Calculations on the point defect Pd_Si⁰ in PdBaGeSi2 (space group I4mm, tetragonal) (45-atom cell, from the pure elements) with SevenNet-0 (machine-learned potential) yield a formation energy of -0.66 eV. Calculations on a neutral Ge vacancy (site 2 of 7) in Ge7Si (space group P21/m) (64-atom cell, Ge-rich) with PBEsol yield a formation energy of 2.08 eV.